Simulation summary

[r²SCAN on rescaled RPBE geometries] Co (Fm-3m), N trapped at a vacancy, ferromagnetic, vacancies in equilibrium, under 1 bar of N2, if no compound forms (remark: not checked against measurements; this functional tends to overestimate metals' moments): common logarithm of the equilibrium N-to-host atom ratio in solid solution at 100 °C = -33.9, common logarithm of the equilibrium N-to-host atom ratio in solid solution at 400 °C = -20.4, common logarithm of the equilibrium N-to-host atom ratio in solid solution at 800 °C = -14.1
[r²SCAN+rVV10 on rescaled r²SCAN geometries] Pt (Fm-3m), N trapped at a vacancy, vacancies in equilibrium, under 1 bar each of NH3 and H2, if no compound forms (remark: not checked against measurements; run without spin, though r2SCAN would give the crystal moments; a site further from the vacancy may bind it more): common logarithm of the equilibrium N-to-host atom ratio in solid solution at 100 °C = -41.3, common logarithm of the equilibrium N-to-host atom ratio in solid solution at 400 °C = -21.8, common logarithm of the equilibrium N-to-host atom ratio in solid solution at 800 °C = -12.6